Computed values

1. GaSi (#216): DFT (r2SCAN) (remark: doubtful: it includes the strain energy of another functional's geometry) total energy with respect to the I-4m2 structure -6.66 meV/atom
2. wurtzite Si0.5Ge0.5 (#186): GFN1-xTB (tight binding) total energy with respect to the I-4m2 structure 22.77 meV/atom
3. zinc blende Sn0.5Ge0.5: DFT (r2SCAN) total energy with respect to the I-4m2 structure -247.1 meV/atom
4. AlSb (aluminum antimonide): WC total energy with respect to the I-4m2 structure -187.2 meV/atom